Crystal; Method; Remark; Distance to the nearest Pt atom (at its lowest site) [Å]; Height above the clean surface's outermost atom (at its lowest site) [Å]; Bader charge (at its lowest site) [e]; Magnitude of its Hirshfeld spin moment (at its lowest site) [μB]
isolated W adatom on Pt(100); r²SCAN+rVV10; "a lower site may have been missed; the adatom is metastable, as it's lower once it enters or rearranges the surface"; 2.42; 1.40; 1.15; 0.91